{"compound": "NiPtGe", "space_group": "P-62m", "method": "r²SCAN", "net magnetic moment μ [μB per atom]": 0.00}
{"compound": "CrVO₂", "space_group": "P2/c", "method": "r2SCAN+U", "remark": "the magnetic order is undecided", "maximum local moment m_max [μ_B]": 3.03, "magnetisation μ0M [T]": 0.49, "energy by which FM order is favored over the best competing order [meV per magnetic atom]": -163}
{"compound": "Na4FeO2F3", "space_group": "P-3m1", "method": "r2SCAN+U", "net magnetic moment μ [μB per atom]": 0.50}
{"compound": "rhombohedral lithium metaniobate", "space_group": "R3c", "method": "PBE", "net magnetic moment μ [μB per atom]": 0.00}
{"compound": "IrAl2", "space_group": "Fm-3m", "method": "PBE", "D_calc [g cm⁻³]": 7.99, "energy above the convex hull of competing phases [meV/atom]": 96, "atomisation energy per atom [eV/atom]": 5.44, "electronic density of states at the Fermi level N(EF) [per eV per atom]": 0.42}
{"compound": "Ba2CeWO6", "space_group": "R-3", "method": "r2SCAN+U", "E_form [eV/atom]": -3.08}
{"compound": "NaLaTc₂O₆", "space_group": "R32", "method": "r²SCAN", "D_calc [g cm⁻³]": 6.31, "energy above the convex hull of competing phases [meV/atom]": -28, "atomisation energy per atom [eV/atom]": 5.75}
{"compound": "Ba₃NiO₄", "space_group": "R-3c", "method": "r2SCAN+U", "D_calc [g cm⁻³]": 6.02}
{"compound": "CsP₃O₈", "space_group": "P1", "method": "r²SCAN", "D_calc [g cm⁻³]": 2.70, "energy above the convex hull of competing phases [meV/atom]": 7, "atomisation energy per atom [eV/atom]": 5.05}
{"compound": "Mn₈Zn₅Al₃", "space_group": "Pm-3m", "method": "r²SCAN", "maximum local moment m_max [μ_B]": 3.60, "magnetisation μ0M [T]": 1.44, "modulus of the electron spin polarization P(EF) [%]": 38, "energy by which FM order is favored over the best competing order [meV per magnetic atom]": 4.8}
{"compound": "Fe₆InGaH₂", "space_group": "Fm-3m", "method": "r²SCAN", "E_form [eV/atom]": 0.01}
{"compound": "Mg3Sn2P4Po", "space_group": "P1", "method": "r2SCANh", "theoretical E_gap [eV]": 1.93}